r2SCAN gives MnSn [C2/m] an avg. 1NN shell distance (Mn site) of 2.865 Å.